Computed values

Within PBEsol, CdMnTe2 (Pmm2, no. 25) (remark: not the ground state) is found to have a net magnetization of 1.25 μB/atom.
CoGa (P2_13, no. 198) was studied in r²SCAN+rVV10, where its net magnetization equals 0.47 μB/atom.